DFT results

Within r2SCAN+rVV10, Cs2Se2Cl (C2/m) is found to have a heat of formation of -1.35 eV/atom.
Within DFT (r2SCAN), hexagonal Cr4GeSiC2 (No. 187) is found to have a net magnetization of 0.19 μ_B/atom.
K4SmHo3Se8 (R-3m) was studied in r2SCAN+rVV10 shifted to the HSE06 gap (remark: 4f levels left out), where its calculated blueshift of the absorption onset from the bandgap equals 0.75 eV, its photon energy at which the direct absorption coefficient reaches 10 μm⁻¹ equals 3.56 eV, its 589 nm absorption coefficient due to k-conserving transitions equals 0.00 per μm and its ideal PCE at 0.5 μm absorber thickness (direct transitions only) equals 1.8 %.
Within DFT (r2SCAN), orthorhombic Li2ZnH4 (No. 62) is found to have a volume per atom of 9.5 A^3/atom.
Within DFT (r2SCAN), tetragonal MoPd6Au (No. 123) is found to have a net magnetization of 0.00 μ_B/atom.
Within r2SCAN+rVV10, tetragonal Ag2MgGaSe4 (No. 82) (remark: metallic, and in good metals electrons carry most of the heat) is found to have a B/G of 5.84, a longitudinal acoustic velocity of 3.66 km/s, a transverse acoustic velocity of 1.37 km/s, a mean sound velocity v_m of 1.55 km/s, a Debye characteristic temperature of 157 K and a minimum lattice thermal conductivity κ_min of 0.41 W/mK.
Within hybrid DFT (HSE06), monoclinic Ba2PbIrO6 (No. 12) is found to have a calculated E_g of 0.89 eV.
Within DFT (r2SCAN), orthorhombic LaY2RhPd2Sn3 (No. 38) is found to have a calculated E_g of 0.00 eV.
Within DFT (r2SCAN), tetragonal Ta5Mn (No. 123) is found to have a manganese electric field gradient (V_zz) of -3.24 ×10²¹ V/m², an EFG asymmetry parameter η at the Mn site of 0.00, a Mn quadrupolar coupling constant C_Q (absolute value) of 25.9 MHz and a highest Mn NQR frequency of 7.77 MHz.
Within DFT (r2SCAN), Mg4In2Ga (Immm) is found to have an indium 5s density of states at the Fermi energy per eV per indium atom of 0.10, an indium 5p density of states at the Fermi energy per eV per indium atom of 0.33, a gallium 4s density of states at the Fermi energy per eV per gallium atom of 0.052 and a gallium 4p density of states at the Fermi energy per eV per gallium atom of 0.37.
trigonal CsPbAsBr6 (No. 149) was studied in r2SCAN+rVV10, where its density-of-states mass of conduction electrons equals 0.90 m_e, its effective density of states in the conduction band at 300 K equals 2.2e+19 cm⁻³, its energy of the next conduction band above the lowest one equals 0.27 eV, its effective mass of a hole (m*_h) equals 12 m_e, its hole density-of-states effective mass equals 15 m_e and its effective valence band density of states (300 K) equals 1.5e+21 cm⁻³.
Within DFT (r2SCAN), cubic Ti2MoNi (No. 225) is found to have a d_NN(Ti–Mo) of 2.65 Å and a d_NN(Ti–Ni) of 2.65 Å.